Q: What does HSE06 on r2SCAN geometries give for an O atom (bonded to 2 In and 1 Zn; 2.39 Å from the defect) at interstitial H (charge +1; as a hydroxyl; nearest metals Ga at 2.3 Å, Zn at 2.6 Å, In at 2.6 Å, Zn at 3.1 Å and Zn at 3.4 Å) in amorphous InGaZnO4 of low density (5.24 g/cm³) (remark: such values missed their lab check; a learned potential made the glass)?
A: The ¹⁷O C_Q is 2.39 MHz.